Computed values

When the reactant adduct in the vapor-phase ligand-exchange step AlF$_{3}$ + BBr$_{3}$ → AlBrF$_{2}$ + BBr$_{2}$F (spin multiplicity 1) is calculated with ωB97X-D3(BJ), the B–F distance (bond formed in the reaction) is 3.76 angstrom and the B-F MBO (bond formed on reaction) is 0.00.
We ran ωB97X-D3(BJ) on the gas-phase ligand-exchange TS for PtF$_{6}$ + BCl$_{3}$ → PtClF$_{5}$ + BCl$_{2}$F (triplet-state reaction, step 1 out of 2) and found that its B–F distance (bond formed in the reaction) is 1.42 angstrom and its B-F MBO (bond formed on reaction) is 0.86.